DFT results

* CoAsO4(110) slab in Imma, 10.0 Å thin film: HSE12 ionization potential 8.29 eV
* TiPtSe4 in C2/m, 2D sheet, 1 layer thick: HSE06+D3 ionization potential 5.76 eV
* LaSbP2 in Cm, (010) surface, 7.9 Å film: hybrid DFT (HSE06) ionization potential 4.71 eV
* CdIn4Sb4S in R3m, (11-20) surface, 9.1 Å film: DFT (r2SCAN) ionization potential 4.96 eV
* Pb4S2SeTe(100) slab in C2/m, 7.0 Å thin film: DFT (r2SCAN) ionization potential 5.35 eV
* scheelite-type DyVO4(001) slab, 5.6 Å thin film: DFT (r2SCAN) (remark: doubtful: the cell isn't fully relaxed) ionization potential 6.51 eV
* Rb4SeTe(11-20) slab in R-3m, 8.7 Å thin film: hybrid DFT (HSE06) ionization potential 3.91 eV
* Hf2Zr3S7Se3, tin-on-hafnium substitution (next to 2 S and 4 Se) in a sheet, 1 in every 4 substituted: TASK ionization potential 6.53 eV
* Cs2SrSn2Se4(010) slab in C2/m, 8.5 Å thin film: HISS (remark: doubtful: the cells may differ in a second way, such as a distortion that only some of them made, so their differences needn't come from the stated change) ionization potential 4.64 eV
* BaAlSiF(100) slab in P4/nmm, 4.2 Å thin film: r2SCAN+D4+SOC ionization potential 3.75 eV
* HgGeS(11-20) slab in P3m1, 10.7 Å thin film: DFT (r2SCAN) ionization potential 5.42 eV
* In3Al2N2P3(100) slab in Imm2, 5.6 Å thin film: DFT (PBEsol) ionization potential 4.99 eV
* Na3LiWO5(110) slab in P-1, 8.7 Å thin film: r2SCAN+D3(BJ) ionization potential 5.19 eV
* PdZnF6(11-20) slab in R-3, 12.5 Å thin film: DFT-LDA ionization potential 8.69 eV
* W2MoS4Te2 in Cm, 2D sheet, 2-layer-thick film: rev-vdW-DF2 (remark: doubtful) ionization potential 3.99 eV
* MgCdSSe(010) slab in Cm, 4.2 Å thin film: r2SCAN+D4 ionization potential 6.51 eV
* YSc2N3(100) slab in Cmcm, 5.7 Å thin film: DFT (r2SCAN) ionization potential 3.71 eV
* α-Mg2C3(001) slab, 5.6 Å thin film: HISS ionization potential 3.95 eV
* SrBiO2Br(010) slab in P21/m, 4.2 Å thin film: PBEsol+D3(BJ) ionization potential 6.09 eV
* InSbS in C2/m, 2D sheet, 2-layer-thick film: optB86b-vdW ionization potential 5.41 eV
* Rb4NiO4(010) slab in C2/m, 6.3 Å thin film: hybrid DFT (HSE06) (remark: doubtful: this k-mesh is coarse for a metal) ionization potential 2.08 eV
* CdI2 in R-3m, 2D sheet, 3-layer-thick film: HSE06+D3 ionization potential 6.97 eV
* KGeVCl6(11-20) slab in P312, 9.8 Å thin film: hybrid DFT (HSE06) ionization potential 7.15 eV
* Na5HCl4(100) slab in I4/mmm, 3.9 Å thin film: DFT (PBEsol) ionization potential 5.36 eV
* Au2BrI in P42cm, sheet, 4 layers: HSE06+D3(BJ) (remark: doubtful) ionization potential 3.86 eV
* Ga2Al3P5(11-20) slab in R3m, 7.7 Å thin film: DFT (PBEsol) ionization potential 5.60 eV
* Pb2CdSeTe2(11-20) slab in P3m1, 4.4 Å thin film: DFT (r2SCAN) ionization potential 5.11 eV
* CdHgSeTe(010) slab in Pmc21, 7.7 Å thin film: HISS ionization potential 5.70 eV
* Ba4SSe3(11-20) slab in R-3m, 4.6 Å thin film: DFT (PBEsol) ionization potential 4.18 eV
* CdZn2Te3(010) slab in Imm2, 19.7 Å thin film: DFT-LDA ionization potential 5.37 eV
* kaolinite H4Al2Si2O9, 2D sheet, 1 layer thick: PBEsol+D3(BJ) (remark: doubtful) ionization potential 8.05 eV
* Cs2MgBr4(100) slab in I4/mmm, 5.4 Å thin film: SCAN+rVV10 ionization potential 5.84 eV